LaNb2Al4 [I4/mmm, No. 139] by TPSS -> density of states within about 0.2 eV of the Fermi level 0.827 states/eV per atom
Ag3Al [Pm-3m, No. 221], in the unit cell of Ag3In by PBEsol -> density of states within about 0.2 eV of the Fermi level 0.317 states/eV per atom, mean Fermi velocity 11.23 10⁵ m/s, Drude plasma energy (mean over directions) 8.097 eV, resistivity times mean free path, ρλ (mean over directions) 9.107 10⁻¹⁶ Ω m²
CaRu3SnGe [P-6m2, No. 187] by PBEsol+SOC -> density of states within about 0.2 eV of the Fermi level 1.218 states/eV per atom, largest spin moment on one atom 0.276 μB, largest orbital moment on one atom, in size 0.030 μB
Zr2Se [P63/mmc, No. 194], ε_biax = +1.5% in the (11-20) plane, all other strains zero by PBEsol -> density of states within about 0.2 eV of the Fermi level 0.564 states/eV per atom, energy relative to the unstrained cell 8.451 meV/atom, mean in-plane stress, positive in tension 4.077 GPa
Rh7Pt [Fm-3m, No. 225] by r2SCAN -> density of states within about 0.2 eV of the Fermi level 1.400 states/eV per atom
ScCo2Zr [Fm-3m, No. 225] by PBEsol -> density of states within about 0.2 eV of the Fermi level 0.648 states/eV per atom, mean Fermi velocity 3.794 10⁵ m/s, spin polarisation near the Fermi level 17.83 %, largest spin moment on one atom 0.703 μB
In3Sn [Pm-3m] by LDA (remark: doubtful) -> density of states within about 0.2 eV of the Fermi level 0.412 states/eV per atom, mean Fermi velocity 11.52 10⁵ m/s
Ni2Co3Pd [P-6m2] by r²SCAN+rVV10 -> density of states within about 0.2 eV of the Fermi level 0.930 states/eV per atom, spin polarisation near the Fermi level -70.13 %, largest spin moment on one atom 2.031 μB
HfNb3CN3 [P3m1, No. 156], in the unit cell of HfZr3CN3 by HSE06 -> density of states within about 0.2 eV of the Fermi level 0.269 states/eV per atom
ScAgAl [P-6m2, No. 187] by AM05 -> density of states within about 0.2 eV of the Fermi level 0.784 states/eV per atom, mean Fermi velocity 4.105 10⁵ m/s
Cu2Al [I4/mmm, No. 139], in the unit cell of Au2Al by vdW-DF3-opt2 -> density of states within about 0.2 eV of the Fermi level 0.329 states/eV per atom, mean Fermi velocity 9.532 10⁵ m/s
Sc3CoPt2 [P4/mmm] by TASK -> density of states within about 0.2 eV of the Fermi level 0.475 states/eV per atom, spin polarisation near the Fermi level -3.08 %, largest spin moment on one atom 1.378 μB
VTiWSi6 [P2, No. 3], in the unit cell of ZrTiWSi6 by r2SCAN -> density of states within about 0.2 eV of the Fermi level 0.394 states/eV per atom
MnIrCoPb [F-43m, No. 216], P = 12 GPa by HSE06 -> density of states within about 0.2 eV of the Fermi level 0.307 states/eV per atom, spin polarisation near the Fermi level 8.82 %, largest spin moment on one atom 4.072 μB
Au2Br3Cl [Pm], at 8 GPa by LDA -> density of states within about 0.2 eV of the Fermi level 0.446 states/eV per atom
DyTi2Co2 [I4/mmm, No. 139], -0.75% axial strain in the [100] direction by BEEF-vdW -> density of states within about 0.2 eV of the Fermi level 2.239 states/eV per atom, spin polarisation near the Fermi level -59.60 %, largest spin moment on one atom 4.587 μB
Ir5RhSi4 [C2/m] by r²SCAN+SOC -> density of states within about 0.2 eV of the Fermi level 0.210 states/eV per atom
Ni7Al [I4/mmm], +0.75% biaxial strain in the (100) plane by r2SCAN -> density of states within about 0.2 eV of the Fermi level 0.954 states/eV per atom, spin polarisation near the Fermi level -58.43 %, largest spin moment on one atom 0.754 μB, energy relative to the unstrained cell 0.887 meV/atom, mean in-plane stress, positive in tension 1.791 GPa
Ba4SnP [P4/mmm], on the lattice of Sr4SnP by PBEsol -> density of states within about 0.2 eV of the Fermi level 0.704 states/eV per atom, Drude plasma energy (mean over directions) 2.258 eV, Drude plasma energy (in the basal plane) 2.217 eV, Drude plasma energy (along c) 2.336 eV, resistivity times mean free path, ρλ (mean over directions) 29.25 10⁻¹⁶ Ω m², resistivity times mean free path, ρλ (in the basal plane) 29.21 10⁻¹⁶ Ω m²
MoSi2-type Au2Al, +1% equibiaxial strain in (001) by LDA -> density of states within about 0.2 eV of the Fermi level 0.238 states/eV per atom, mean Fermi velocity 11.68 10⁵ m/s, energy relative to the unstrained cell 1.689 meV/atom, mean in-plane stress, positive in tension 1.596 GPa
VAg [Pmma, No. 51] by r2SCAN -> density of states within about 0.2 eV of the Fermi level 0.971 states/eV per atom, mean Fermi velocity 2.985 10⁵ m/s, Drude plasma energy (mean over directions) 4.044 eV, resistivity times mean free path, ρλ (mean over directions) 10.62 10⁻¹⁶ Ω m²
Lu3TaN4 [Cmmm, No. 65] by OFR2 -> density of states within about 0.2 eV of the Fermi level 0.214 states/eV per atom
ZnTl2 [I4/mcm, No. 140], in the unit cell of ZnIn2 by PBEsol -> density of states within about 0.2 eV of the Fermi level 0.369 states/eV per atom
WRu2Zn [Fm-3m, No. 225], P = 7.5 GPa by r2SCAN -> density of states within about 0.2 eV of the Fermi level 0.118 states/eV per atom